Computed values

low-density a-InGaZnO4 model with ρ = 4.75 g·cm⁻³, O atom (bonded to 2 Ga and 1 Zn; 2.81 Å from the defect) at interstitial H (charge -1; as a hydroxyl; nearest metals Zn at 2.5 Å, In at 2.9 Å, Ga at 3.3 Å, Ga at 3.4 Å and Zn at 3.6 Å) / HSE06 on r2SCAN geometries (remark: such values missed their lab check; a learned potential made the glass; it may ionize in a larger cell; metals trap two of the electrons, and in HSE06 such forms are almost never as stable as charge +1) / quadrupole coupling C_Q of ¹⁷O 5.66 MHz